Computed values

Crystal  Space group  Method  Result
CsCF<sub>5</sub>  Amm2  r²SCAN  volume per atom 18.3 Å^3/atom
BaRhGa<sub>6</sub>  P4/mmm  r²SCAN  worst-axis ρ<sub>0λ</sub> 28.7 ×10⁻¹⁶ Ω m²
MgRh<sub>4</sub>Si<sub>6</sub>  I-42m  r²SCAN  zz component of the Mg electric-field-gradient tensor in its principal axis system 1.96 ×10²¹ V/m²; asymmetry parameter η of the Mg EFG tensor 0.00; Mg NQCC (absolute value) 9.41 MHz; highest ν<sub>NQR</sub>(Mg) 2.82 MHz; zz component of the Rh electric-field-gradient tensor in its principal axis system 2.98 ×10²¹ V/m²; asymmetry parameter η of the Rh EFG tensor 0.99
Pb<sub>2</sub>NiNpO<sub>8</sub>  Cmmm  r2SCAN+U  magnitude of the Ni spin magnetic moment with spin-orbit coupling 1.69 μ_B; magnitude of the Np spin magnetic moment with spin-orbit coupling 0.96 μ_B
LiBaPt<sub>2</sub>Sn<sub>2</sub>  P-3m1  r²SCAN  reflectance at a wavelength of 450 nm 42 %; reflectance at a wavelength of 550 nm 59 %; reflectance at a wavelength of 633 nm 59 %; reflectance at a wavelength of 650 nm 57 %
Co<sub>2</sub>NiRh  I-4m2  r²SCAN  worst-axis ρ<sub>0λ</sub> 8.06 ×10⁻¹⁶ Ω m²; degree of transport spin polarisation 33 %
Y<sub>5</sub>Co<sub>2</sub>Ga  I4/mcm  r²SCAN  total magnetic moment per atom 0.00 μB per atom
CoTa<sub>2</sub>O<sub>6</sub> (cobalt tantalate)  P321  r2SCAN+U  magnitude of the Co spin magnetic moment with spin-orbit coupling 2.60 μ_B; net μ<sub>spin</sub> (SOC) 1.00 μB per formula unit
Tl3PmBi2S6  C2/m  r2SCAN+rVV10  volume per atom 26.9 Å^3/atom
Sc<sub>2</sub>Rh<sub>3</sub>O<sub>8</sub>  C2/m  r²SCAN  density of states at the Fermi level 0.31 per eV per atom
MoF<sub>3</sub> (molybdenum trifluoride)  R-3c  r2SCAN+U  calculated electronic band gap 4.34 eV
RbMgMoCl<sub>6</sub>  P312  r2SCAN+U+rVV10  Mg NQCC (absolute value) 0.459 MHz; highest ν<sub>NQR</sub>(Mg) 0.138 MHz; zz component of the Mo electric-field-gradient tensor in its principal axis system 0.43 ×10²¹ V/m²; asymmetry parameter η of the Mo EFG tensor 0.00; Mo NQCC (absolute value) 0.230 MHz; highest ν<sub>NQR</sub>(Mo) 0.069 MHz
Ni(NH<sub>3</sub>)<sub>2</sub>Cl<sub>2</sub> (diamminenickel(II) chloride)  C2/m  r2SCAN+U+rVV10  total magnetic moment per atom 0.00 μB per atom
Mg2ZnIn8  P4/mmm  r²SCAN  calculated electronic band gap 0.00 eV
Zn<sub>2</sub>Ga<sub>12</sub>Al<sub>5</sub>  C2/m  r²SCAN  zinc 3d density of states at the Fermi energy per eV per zinc atom 0.014; gallium 4s density of states at the Fermi energy per eV per gallium atom 0.10; gallium 4p density of states at the Fermi energy per eV per gallium atom 0.26; aluminum 3p density of states at the Fermi energy per eV per aluminum atom 0.23
SrCoGa<sub>2</sub>  Cmcm  r²SCAN  ⟨μ<sub>spin</sub>(Co)⟩ including induced moments 1.3 μ_B